Task: estimate the DFT (PBEsol) result for diffusion of the Si vacancy along the coincidence interface of tetragonal MoSi2(110) with N-terminated wurtzite AlN(000-1) (matched at 4:9 surface cells, rotated by 0.1°, AlN strained by -2.8% and -3.1%) (remark: the same calculation in r2SCAN missed its lab check; an idealized interface).
Answer: migration barrier in the easiest direction minus the bulk's, plus the segregation energy -0.46 eV

Task: estimate the rev-vdW-DF2 result for diffusion of the Si vacancy along the coincidence interface of Si-terminated CoSi2(111) with two sheets of graphene (matched at 3:7 surface cells, rotated by 10.9°, graphene strained by 0.1% and 0.1%) (remark: the same calculation in r2SCAN missed its lab check; an idealized interface).
Answer: migration barrier in the easiest direction minus the bulk's, plus the segregation energy -1.00 eV

Q: What does RPBE give for diffusion of the Si vacancy along the (103)[010] symmetric tilt grain boundary in C11b WSi2 (remark: not checked against measurements)?
A: The migration barrier in the easiest direction minus the bulk's, plus the segregation energy is -0.59 eV.

Q: What does RPBE give for diffusion of the Ti self-interstitial along the (131) twin boundary in C54 TiSi2 (taking a as the shortest and c as the longest cell axis) (remark: not checked against measurements; a path might leave an antisite behind; may depend on the cell's width)?
A: The migration barrier in the easiest direction minus the bulk's, plus the segregation energy is -0.29 eV.